DFT results

SrYAuSe$_3$ in Pnma, orthorhombic, point defect $\mathrm{V_{Se}}$, Wyck. 4c, x/a = 0.24, y/b = 0.25, z/c = 0.34
functional: HSE06
remark: further charges may be stable
(2−/0) charge transition level above the VBM: 1.88 eV
(2−/0) charge transition level below the CBM: 0.15 eV

Cd$_3$ZnS$_4$ in P-43m, cubic, point defect $\mathrm{H_{i}}$
functional: r2SCAN with HSE06 band edges
(−/+) charge transition level above the VBM: 2.08 eV
(−/+) charge transition level below the CBM: 0.26 eV